Simulation summary

* splitting of the silicon–bromine bond of SiH(SiH$_{3}$)$_{2}$–Br (a cluster mimicking silicon etched with a halogen) by OH⁻ in water, 3 extra explicit H2O, [etchant] = 1 M, direct route, no adduct: PBE0-D3(BJ)/SMD//B3LYP-D4 (remark: this method missed its lab check) ΔG(separated reactants → reactant complex) at 25 °C 30.8 kJ mol⁻¹, G(product complex) − G(separated reactants) at 25 °C -86.9 kJ mol⁻¹
* the aqueous cleavage of the Ge-O bond of GeCl3-OGeH3 (a cluster model of GeO2) by OH⁻, 3 further explicit waters, etchant at 1 mol/L, associative path: r2SCAN-D4/SMD//B3LYP-D4 (remark: this method missed its lab check) ΔG(separated reactants → reactant complex) at 25 °C 35.9 kJ mol⁻¹, ΔG at 25 °C from the separated reactants to the first transition state (Ge–O bond formation with hydrogen transfer) 44.5 kJ mol⁻¹, ΔG for forming the first intermediate, an adduct, from the separate reactants at 25 °C -62.6 kJ mol⁻¹, Gibbs free energy of TS2 (Ge–O bond formation) relative to the separated reactants at 25 °C -39.8 kJ mol⁻¹, relative free energy at 25 °C of the adduct formed as the second intermediate, with the sum of the isolated reactants set to zero -48.7 kJ mol⁻¹, free energy of the third transition state (2 hydrogen transfers) relative to the isolated reactants at 25 °C -29.6 kJ mol⁻¹
* the aqueous cleavage of the Ge-Si bond of GeH2(SiH3)-SiH3 (a cluster model of SiGe) by HF2⁻, 3 further explicit waters, etchant at 1 mol/L, direct path with no adduct: DLPNO-CCSD(T)/CBS//B3LYP-D4 plus ωB97M-V/SMD solvation (remark: this method missed its lab check) ΔG(separated reactants → reactant complex) at 25 °C 31.2 kJ mol⁻¹, transition-state free energy relative to infinitely separated reactants at 25 °C (Ge–F bond forms as Ge–Si bond breaks, with H transfer) 178.2 kJ mol⁻¹, G(product complex) − G(separated reactants) at 25 °C 40.4 kJ mol⁻¹
* aqueous cleavage of the Si-O bond of Si(CH3)3-OSi(CH3)2(OSi(CH3)3) by OH⁻, 3 additional explicit water molecules, 1 M etchant, associative mechanism: LC-ωPBE-D3(BJ)/SMD//B3LYP-D4 (remark: this method missed its lab check) ΔG(separated reactants → reactant complex) at 25 °C 36.2 kJ mol⁻¹, Gibbs free energy change at 25 °C from the separated reactants to transition state 1 (Si-O bond-forming step) 91.2 kJ mol⁻¹, Gibbs free energy of the intermediate (adduct) relative to the separated reactants at 25 °C 75.9 kJ mol⁻¹, Gibbs energy at 25 °C of the second transition state, where the silicon–oxygen bond breaks, referenced to infinitely separated reactants 97.4 kJ mol⁻¹, G(product complex) − G(separated reactants) at 25 °C 25.7 kJ mol⁻¹
* Ge–Si bond oxidation by aqueous H$_{2}$O$_{2}$/HF in the Ge(SiH$_{3}$)(OH)$_{2}$-SiH$_{3}$ cluster model of SiGe, nonconcerted oxidation, 3 additional explicit H₂O, 1 M preformed etchant complex: LC-ωPBE-D3(BJ)/SMD//B3LYP-D4 (remark: this method missed its lab check) ΔG(separated reactants → reactant complex) at 25 °C 16.3 kJ mol⁻¹, free energy of activation from the separated reactants to the first transition state at 25 °C (Ge–F bond formation with 2 hydrogen transfers) 38.4 kJ mol⁻¹, ΔG for forming the first intermediate, an adduct, from the separate reactants at 25 °C 40.0 kJ mol⁻¹, Gibbs energy of the second transition state relative to the separated reactants (Si-F forms and Ge-F breaks, 25 °C) 57.5 kJ/mol, Gibbs energy of the second intermediate relative to the separated reactants (with the bond whole, 25 °C) 48.6 kJ/mol, ΔG(TS3, Ge–Si cleavage + H transfer) vs. separated reactants at 25 °C 72.5 kJ mol⁻¹
* HCl-mediated Sc–O bond scission in the Sc$_{2}$O$_{3}$ model cluster Sc(OH)$_{2}$(H$_{2}$O)-OSc(OH)$_{2}$(H$_{2}$O) in water, 3 more waters included explicitly, 1 mol dm⁻³ etchant with its components already associated, metal first takes up the new ligand: ωB97M-V/SMD//B3LYP-D4 (remark: this method missed its lab check; includes the metal's uptake of water; the metal may hold too few waters; forms with a further bridge, which can be much lower, were left out) ΔG(separated reactants → reactant complex) at 25 °C -106.8 kJ mol⁻¹, Gibbs free energy change at 25 °C from the separated reactants to transition state 1 (Sc-Cl bond-forming step) -94.0 kJ mol⁻¹, relative Gibbs energy ΔG of the intermediate (bond uncleaved, incoming non-water group bound to the metal, 25 °C, separated reactants as zero) -123.1 kJ mol⁻¹, Gibbs energy at 25 °C of the second transition state, where the scandium–oxygen bond breaks, referenced to infinitely separated reactants -52.3 kJ mol⁻¹, G(product complex) − G(separated reactants) at 25 °C -88.0 kJ mol⁻¹
* the aqueous cleavage of the Si-N bond of Si(NH2)(OH)2-NHSiH3 (a cluster model of silicon nitride) by H3PO4, 3 further explicit waters, etchant at 1 mol/L, associative path: PBE0-D3(BJ)/SMD//B3LYP-D4 (remark: this method missed its lab check) ΔG(separated reactants → reactant complex) at 25 °C -21.3 kJ mol⁻¹, Gibbs free energy change at 25 °C from the separated reactants to transition state 1 (Si-O bond-forming step) 8.3 kJ mol⁻¹, ΔG for forming the first intermediate, an adduct, from the separate reactants at 25 °C -36.9 kJ mol⁻¹, relative free energy of the second transition structure (H transfer) at 25 °C, with the sum of the isolated reactants set to zero -15.8 kJ mol⁻¹, relative free energy at 25 °C of the adduct formed as the second intermediate, with the sum of the isolated reactants set to zero -38.2 kJ mol⁻¹, TS3 free energy vs. free reactants (Si-N bond rupture, 25 °C) -15.1 kJ mol⁻¹
* the aqueous cleavage of the Si-N bond of SiF3-NHSiH3 (a cluster model of silicon nitride) by water (helped by acetic acid), 3 further explicit waters, etchant at 1 mol/L, associative path: PBE0-D3(BJ)/SMD//B3LYP-D4 (remark: this method missed its lab check) ΔG(separated reactants → reactant complex) at 25 °C 19.7 kJ mol⁻¹, ΔG for forming the first intermediate, an adduct, from the separate reactants at 25 °C 5.1 kJ mol⁻¹, relative free energy at 25 °C of the adduct formed as the second intermediate, with the sum of the isolated reactants set to zero 7.1 kJ mol⁻¹, free energy of the third transition state (2 hydrogen transfers) relative to the isolated reactants at 25 °C 16.3 kJ mol⁻¹, free energy of adduct intermediate IM3 with respect to the isolated reactants at 25 °C -13.3 kJ mol⁻¹, G(product complex) − G(separated reactants) at 25 °C -41.5 kJ mol⁻¹
* B(OH)$_{2}$-OSi(OH)$_{3}$ + H$_{3}$PO$_{4}$ reaction in water (B–O cleavage, borosilicate glass cluster model), 2 additional explicit water molecules, 1 M etchant, associative mechanism: r2SCAN-D4/SMD//B3LYP-D4 (remark: this method missed its lab check) ΔG(separated reactants → reactant complex) at 25 °C 4.2 kJ mol⁻¹, Gibbs free energy change at 25 °C from the separated reactants to transition state 1 (B-O bond-forming step) 27.1 kJ mol⁻¹, ΔG for forming the first intermediate, an adduct, from the separate reactants at 25 °C 18.3 kJ mol⁻¹, relative free energy at 25 °C of the adduct formed as the second intermediate, with the sum of the isolated reactants set to zero 37.3 kJ mol⁻¹, TS3 free energy vs. free reactants (B-O bond rupture, 25 °C) 49.2 kJ mol⁻¹, G(product complex) − G(separated reactants) at 25 °C 22.5 kJ mol⁻¹
* the aqueous cleavage of the Zn-O bond of Zn(OH)(H2O)2-OZn(OH)(H2O)2 (a cluster model of an oxide of In, Ga, Zn or Sn, such as IGZO or ITO) by Cl⁻, 3 further explicit waters, etchant at 1 mol/L, a path on which the metal first binds the new group: r2SCAN-D4/SMD//B3LYP-D4 (remark: this method missed its lab check; includes the metal's uptake of water; the metal may hold too few waters; forms with a further bridge, which can be much lower, were left out) ΔG(separated reactants → reactant complex) at 25 °C -13.8 kJ mol⁻¹, Gibbs free energy change at 25 °C from the separated reactants to transition state 1 (Zn-Cl bond-forming step) 0.0 kJ mol⁻¹, relative Gibbs energy ΔG of the intermediate (bond uncleaved, incoming non-water group bound to the metal, 25 °C, separated reactants as zero) -38.0 kJ mol⁻¹, ΔG‡ of the second TS (Zn–O scission with H transfer, 25 °C) measured from the separated reactants -3.8 kJ mol⁻¹, G(product complex) − G(separated reactants) at 25 °C -31.7 kJ mol⁻¹
* wet-etch step in which aqueous HF$_{2}$⁻ breaks the Ge-O bond of the GeO$_{2}$ cluster model GeCl$_{3}$-OGeH$_{3}$, 3 additional explicit water molecules, 1 M etchant, associative mechanism: ωB97M-V/SMD//B3LYP-D4 (remark: this method missed its lab check) ΔG(separated reactants → reactant complex) at 25 °C 31.0 kJ mol⁻¹, ΔG for forming the first intermediate, an adduct, from the separate reactants at 25 °C 0.4 kJ mol⁻¹, Gibbs energy change from the separated reactants to transition state 2 (formation of the Ge–O bond accompanied by hydrogen transfer) at 25 °C 17.1 kJ mol⁻¹, relative free energy at 25 °C of the adduct formed as the second intermediate, with the sum of the isolated reactants set to zero -5.6 kJ mol⁻¹, free energy of the third transition state (2 hydrogen transfers) relative to the isolated reactants at 25 °C 4.5 kJ mol⁻¹, free energy of adduct intermediate IM3 with respect to the isolated reactants at 25 °C -5.7 kJ mol⁻¹
* wet-etch step in which aqueous OH⁻ breaks the Si-Ge bond of the SiGe cluster model Si(OH)$_{3}$-GeH$_{3}$, 3 additional explicit water molecules, 1 M etchant, associative mechanism: PBE0-D3(BJ)/SMD//B3LYP-D4 (remark: this method missed its lab check) ΔG(separated reactants → reactant complex) at 25 °C -18.5 kJ mol⁻¹, ΔG at 25 °C from the separated reactants to the first transition state (Si–O bond formation with hydrogen transfer) 40.8 kJ mol⁻¹, ΔG for forming the first intermediate, an adduct, from the separate reactants at 25 °C 11.4 kJ mol⁻¹, Gibbs energy at 25 °C of the second transition state, where the silicon–germanium bond breaks, referenced to infinitely separated reactants 12.0 kJ mol⁻¹, Gibbs free energy change at 25 °C from the separated reactants to the second intermediate, with the bond broken and a new group bonded to the central atom -38.2 kJ mol⁻¹, ΔG(TS3, H transfer) vs. separated reactants at 25 °C -23.4 kJ mol⁻¹
* wet-etch step in which aqueous H$_{2}$O$_{2}$ breaks the Si-O bond of the SiO$_{2}$ cluster model Si(OH)$_{3}$-OSiH$_{3}$ while keeping its own O-O bond, 3 additional explicit water molecules, 1 M etchant, associative mechanism: PBE0-D3(BJ)/SMD//B3LYP-D4 (remark: this method missed its lab check) ΔG(separated reactants → reactant complex) at 25 °C 13.5 kJ mol⁻¹, Gibbs free energy of the intermediate (adduct) relative to the separated reactants at 25 °C 75.9 kJ mol⁻¹, ΔG‡ of the second TS (Si–O scission with H transfer, 25 °C) measured from the separated reactants 94.7 kJ mol⁻¹, G(product complex) − G(separated reactants) at 25 °C 43.2 kJ mol⁻¹
* H$_{2}$SO$_{4}$-aided aqueous reaction of water with the SiO$_{2}$ model cluster SiF$_{3}$-OSi(OH)$_{3}$ that breaks the Si–O bond, associative route in 1 M pre-associated etchant with 3 extra explicit solvent waters: LC-ωPBE-D3(BJ)/SMD//B3LYP-D4 (remark: this method missed its lab check) ΔG(separated reactants → reactant complex) at 25 °C 15.4 kJ mol⁻¹, ΔG for forming the first intermediate, an adduct, from the separate reactants at 25 °C 22.8 kJ mol⁻¹, relative Gibbs energy of TS2 (2 H transfers, 25 °C, separated reactants = 0) 47.1 kJ mol⁻¹, relative free energy at 25 °C of the adduct formed as the second intermediate, with the sum of the isolated reactants set to zero 29.4 kJ mol⁻¹, ΔG(TS3, H transfer) vs. separated reactants at 25 °C 39.3 kJ mol⁻¹, free energy of adduct intermediate IM3 with respect to the isolated reactants at 25 °C 33.4 kJ mol⁻¹
* the aqueous cleavage of the Si-O bond of Si(OH)-O at a corner of the cube Si8O12, whose other corners bear H (a cluster model of SiO2) by H3PO4, 3 further explicit waters, etchant at 1 mol/L, associative path: ωB97M-V/C-PCM//B3LYP-D4 (remark: this method missed its lab check) ΔG(separated reactants → reactant complex) at 25 °C 23.9 kJ mol⁻¹, Gibbs free energy change at 25 °C from the separated reactants to transition state 1 (Si-O bond-forming step) 57.8 kJ mol⁻¹, Gibbs free energy of the intermediate (adduct) relative to the separated reactants at 25 °C 54.8 kJ mol⁻¹, ΔG(TS2, Si–O cleavage + 2 H transfers) vs. separated reactants at 25 °C 83.8 kJ mol⁻¹, G(product complex) − G(separated reactants) at 25 °C 40.4 kJ mol⁻¹
* the aqueous cleavage of the Si-O bond of Si(CH3)3-OSiH3 (a cluster model of a low-k organosilicate) by H2PO4⁻, 3 further explicit waters, etchant at 1 mol/L, direct path with no adduct: r2SCAN-D4/SMD//B3LYP-D4 (remark: this method missed its lab check) ΔG(separated reactants → reactant complex) at 25 °C 21.0 kJ mol⁻¹, Gibbs energy of the transition state relative to the separated reactants (Si-O forms and Si-O breaks, 25 °C) 114.4 kJ/mol, G(product complex) − G(separated reactants) at 25 °C 10.9 kJ mol⁻¹
* aqueous-phase silicon–oxygen bond scission by HF in silicon oxynitride modeled as the Si(NHSiH$_{3}$)(OSiH$_{3}$)(OH)-OSiH$_{3}$ cluster, 3 additional explicit water molecules, 1 M etchant, associative mechanism: PBE0-D3(BJ)/SMD//B3LYP-D4 (remark: this method missed its lab check) ΔG(separated reactants → reactant complex) at 25 °C 22.3 kJ mol⁻¹, Gibbs free energy change at 25 °C from the separated reactants to transition state 1 (Si-F bond-forming step) 57.3 kJ mol⁻¹, ΔG for forming the first intermediate, an adduct, from the separate reactants at 25 °C 49.3 kJ mol⁻¹, relative free energy at 25 °C of the adduct formed as the second intermediate, with the sum of the isolated reactants set to zero 45.8 kJ mol⁻¹, free energy of adduct intermediate IM3 with respect to the isolated reactants at 25 °C 45.6 kJ mol⁻¹, G(product complex) − G(separated reactants) at 25 °C 16.3 kJ mol⁻¹
* aqueous-phase silicon–nitrogen bond cleavage by H$_{3}$PO$_{4}$ in hydrogen-rich nitride or polysilazane modeled as the SiH$_{2}$(NH$_{2}$)–NHSiH$_{3}$ cluster, 3 additional explicit water molecules, 1 M etchant, associative mechanism: LC-ωPBE-D3(BJ)/SMD//B3LYP-D4 (remark: this method missed its lab check) ΔG(separated reactants → reactant complex) at 25 °C -5.1 kJ mol⁻¹, Gibbs free energy change at 25 °C from the separated reactants to transition state 1 (Si-O bond-forming step) 6.4 kJ mol⁻¹, ΔG for forming the first intermediate, an adduct, from the separate reactants at 25 °C -37.4 kJ mol⁻¹, relative Gibbs energy of TS2 (2 H transfers, 25 °C, separated reactants = 0) -10.0 kJ mol⁻¹, relative free energy at 25 °C of the adduct formed as the second intermediate, with the sum of the isolated reactants set to zero -44.4 kJ mol⁻¹, G(product complex) − G(separated reactants) at 25 °C -65.8 kJ mol⁻¹
* aqueous cleavage of the Ge-Ge bond of Ge(OGeH3)3-GeH3 (a cluster model of germanium under its native oxide) by OH⁻, 3 additional explicit water molecules, 1 M etchant, associative mechanism: r2SCAN-D4/SMD//B3LYP-D4 (remark: this method missed its lab check) ΔG(separated reactants → reactant complex) at 25 °C 27.0 kJ mol⁻¹, Gibbs free energy change at 25 °C from the separated reactants to transition state 1 (Ge-O bond-forming step) 46.2 kJ mol⁻¹, ΔG for forming the first intermediate, an adduct, from the separate reactants at 25 °C 11.7 kJ mol⁻¹, G$_{rel}$ of the second TS (Ge–Ge bond rupture, 25 °C, zero at the isolated reactants) 71.8 kJ mol⁻¹, Gibbs free energy change at 25 °C from the separated reactants to the second intermediate, with the bond broken and a new group bonded to the central atom 54.4 kJ mol⁻¹, ΔG(TS3, H transfer) vs. separated reactants at 25 °C 60.3 kJ mol⁻¹
* OH⁻-mediated Si–N bond breaking in the Si(OH)$_{2}$F-NHSiH$_{3}$ cluster model of silicon nitride in water, 3 additional explicit water molecules, 1 M etchant, associative mechanism: ωB97M-V/SMD//B3LYP-D4 (remark: this method missed its lab check) ΔG(separated reactants → reactant complex) at 25 °C -19.6 kJ mol⁻¹, free energy of activation from the separated reactants to the first transition state at 25 °C (Si–O bond formation with 2 hydrogen transfers) 30.1 kJ mol⁻¹, ΔG for forming the first intermediate, an adduct, from the separate reactants at 25 °C -22.5 kJ mol⁻¹, relative free energy of the second transition structure (H transfer) at 25 °C, with the sum of the isolated reactants set to zero 16.0 kJ mol⁻¹, relative free energy at 25 °C of the adduct formed as the second intermediate, with the sum of the isolated reactants set to zero 11.1 kJ mol⁻¹, free energy of adduct intermediate IM3 with respect to the isolated reactants at 25 °C -11.5 kJ mol⁻¹
* aqueous cleavage of the Si-Si bond of Si(OH)-Si at a corner of a ten-atom cage cut from silicon and capped with H, as on a (111) face (a cluster model of silicon) by water, associative route in pure H₂O, 3 explicit waters in addition to the reactants: ωB97M-V/SMD//B3LYP-D4 (remark: this method missed its lab check) ΔG(separated reactants → reactant complex) at 25 °C 15.1 kJ mol⁻¹, ΔG for forming the first intermediate, an adduct, from the separate reactants at 25 °C 87.6 kJ mol⁻¹, Gibbs free energy change at 25 °C from the separated reactants to the second intermediate, with the bond broken and a new group bonded to the central atom 102.5 kJ mol⁻¹, G(product complex) − G(separated reactants) at 25 °C -63.5 kJ mol⁻¹
* wet-etch step in which aqueous OH⁻ breaks the Si-O bond of the SiO$_{2}$ cluster model Si(OH)$_{3}$-OSiH$_{3}$, 1 further explicit water, etchant at 1 mol/L, associative path: ωB97M-V/C-PCM//B3LYP-D4 (remark: this method missed its lab check; with so few waters the separated reactants lie too high, so the etchant seems too reactive) ΔG(separated reactants → reactant complex) at 25 °C -41.5 kJ mol⁻¹, ΔG at 25 °C from the separated reactants to the first transition state (Si–O bond formation with hydrogen transfer) 0.2 kJ mol⁻¹, Gibbs free energy of the intermediate (adduct) relative to the separated reactants at 25 °C -38.4 kJ mol⁻¹, Gibbs energy at 25 °C of the second transition state, where the silicon–oxygen bond breaks, referenced to infinitely separated reactants -16.0 kJ mol⁻¹, G(product complex) − G(separated reactants) at 25 °C -48.3 kJ mol⁻¹
* OH⁻-mediated Si–N bond breaking in the Si(OH)$_{3}$-N(SiH$_{3}$)$_{2}$ cluster model of silicon nitride in water, 3 additional explicit water molecules, 1 M etchant, associative mechanism: ωB97M-V/SMD//B3LYP-D4 (remark: this method missed its lab check) ΔG(separated reactants → reactant complex) at 25 °C -18.4 kJ mol⁻¹, ΔG at 25 °C from the separated reactants to the first transition state (Si–O bond formation with hydrogen transfer) 43.8 kJ mol⁻¹, Gibbs free energy of the intermediate (adduct) relative to the separated reactants at 25 °C 13.6 kJ mol⁻¹, ΔG‡ of the second TS (Si–N scission with H transfer, 25 °C) measured from the separated reactants 50.2 kJ mol⁻¹, G(product complex) − G(separated reactants) at 25 °C -35.6 kJ mol⁻¹
* the aqueous cleavage of the Si-Cl bond of Si(SiH3)3-Cl (a cluster model of silicon after a halogen's etch) by water, 3 further explicit waters, in pure water, associative path: r2SCAN-D4/SMD//B3LYP-D4 (remark: this method missed its lab check) ΔG(separated reactants → reactant complex) at 25 °C 22.4 kJ mol⁻¹, Gibbs free energy of the intermediate (adduct) relative to the separated reactants at 25 °C 22.6 kJ mol⁻¹, ΔG‡ of the second TS (Si–Cl scission with H transfer, 25 °C) measured from the separated reactants 26.2 kJ mol⁻¹, G(product complex) − G(separated reactants) at 25 °C 0.5 kJ mol⁻¹